Simulation summary

L10 NiPt, Si replacing Pt (Si(Pt)), 1 in 16 by PBEsol+DMFT -> largest lasting moment of a d shell in the paramagnet 0.300 μB, largest instantaneous moment of a d shell 1.062 μB
ScCrAs2 in R-3m, (11-20) surface, 5.6 Å film by PBEsol+DMFT -> largest lasting moment of a d shell in the paramagnet 3.619 μB, largest instantaneous moment of a d shell 3.834 μB
Ba2HfMoO6 in Fm-3m, K substituting for Ba, 1 in 8 by PBEsol+DMFT -> largest lasting moment of a d shell in the paramagnet 1.360 μB, largest instantaneous moment of a d shell 1.954 μB
Ni8Cu in I4/mmm, (110) surface, 10.4 Å film by PBEsol+DMFT -> largest lasting moment of a d shell in the paramagnet 0.740 μB, largest instantaneous moment of a d shell 1.038 μB, mass enhancement of the quasiparticles 3.507
Ni6Zn2N in P4/mmm by PBEsol+DMFT -> largest lasting moment of a d shell in the paramagnet 0.221 μB, largest instantaneous moment of a d shell 1.023 μB
CaRu2O6 in P-31m by PBEsol+DMFT -> largest lasting moment of a d shell in the paramagnet 0.864 μB, largest instantaneous moment of a d shell 1.888 μB
NiSnSb in R-3m by PBEsol+DMFT -> largest lasting moment of a d shell in the paramagnet 0.061 μB, largest instantaneous moment of a d shell 0.959 μB, mass enhancement of the quasiparticles 1.141
YFe2Ga2C in P4/mmm, Zr replacing Y (Zr(Y)), 1 in 4 by PBEsol+DMFT -> largest lasting moment of a d shell in the paramagnet 0.471 μB, largest instantaneous moment of a d shell 1.792 μB